Simulation summary

1. wurtzite aluminum nitride in P6_3mc, sulfur-for-nitrogen substitution paired with a hafnium-for-aluminum substitution, charge +1, spin 1/2, about Cs symmetry, nucleus: N with 3 Al at 1.86 to 1.88 Å and 1 Hf at 2.11 Å, 2.11 Å from the atom with the most spin: HSE06 hybrid DFT isotropic part of the nitrogen-14 hyperfine tensor -1.17 MHz, ¹⁴N anisotropic hyperfine constant b (A∥ = a + 2b) 2.16 MHz, e²Qq/h (¹⁴N) -0.68 MHz, quadrupolar asymmetry parameter η_Q 0.46, spin density integrated over the atom's Voronoi cell 0.053 electrons, p-projected spin magnetization within the atom's PAW sphere 0.014 electrons
2. wurtzite gallium nitride, silicon-for-gallium substitution paired with a lithium-for-gallium substitution, charge +1, spin 1, about C1 symmetry, nucleus: N with 3 Ga at 1.94 to 1.95 Å and 1 Li at 2.31 Å, with the most spin, mean of 2 alike: PBEsol on HSE06 geometries isotropic part of the nitrogen-14 hyperfine tensor 7.09 MHz, ¹⁴N anisotropic hyperfine constant b (A∥ = a + 2b) 10.6 MHz, e²Qq/h (¹⁴N) 1.52 MHz, spin density integrated over the atom's Voronoi cell 0.481 electrons
3. cubic boron nitride in F-43m, boron-site vacancy paired with a sulfur-for-nitrogen substitution, charge -1, spin 1/2, about C3v symmetry, nucleus: N with 3 B at 1.49 to 1.51 Å, 2.35 Å from the atom with the most spin, mean of 3 alike: PBEsol on HSE06 geometries isotropic part of the nitrogen-14 hyperfine tensor 18.8 MHz, ¹⁴N anisotropic hyperfine constant b (A∥ = a + 2b) 7.95 MHz, e²Qq/h (¹⁴N) -1.92 MHz, spin density integrated over the atom's Voronoi cell 0.149 electrons